Formula & Space group & System & Theory & E_vac − EF [eV] \\
\hline
Al2 Ca4 N1 & - & thin (110)-oriented layer, approximately 8 Å thick, indexed in the unit cell of the ordered structure & HSE12s & 2.77 \\
Co4 Pd1(10-11) slab & R-3m & d_slab = 8.8 Å & r2SCAN meta-GGA & 4.57 \\
Ru1 Ta2(1 1 0) slab & P4/mmm & d_slab = 6.7 Å & r2SCAN meta-GGA & 4.56 \\
YGe3 & Cmcm & (110) surface, 11.8 Å film & HSE06 hybrid DFT & 3.11 \\
Ag1 Sn1 Y1 & - & thin (10-10)-oriented layer, approximately 8 Å thick, with Au on the outermost Ag sites & SOGGA & 4.63 \\
C1 Hf1 N1 Ti1(1 1 0) slab & P4/mmm & d_slab = 4.4 Å & BLYP & 2.36 \\
Al1 Fe3 & - & thin (10-10)-oriented layer, film thickness ca. 9 Å, Miller–Bravais indices {10-10} in the hexagonal parent, Ru substitution at the outermost Fe positions & MS-B86bl & 4.43 \\
B2 W1(11-20) slab & R-3m & d_slab = 9.0 Å & vdW-DF3-opt2 & 5.21 \\
Sr2 Zn3(1 1 0) slab & Cmce & d_slab = 5.0 Å & r2SCAN meta-GGA & 2.29 \\
SrPt2Si & P6222 & (11-20) surface, 4.1 Å film & r²SCAN+SOC & 3.08 \\
ordered Ge₀.₅Si₀.₅C(1 0 0) slab & Ama2 & d_slab = 10.6 Å & r2SCAN meta-GGA & 4.95 \\
O5 Ru2(1 0 0) slab & C2/m & d_slab = 7.7 Å & DFT-LDA & 5.83 \\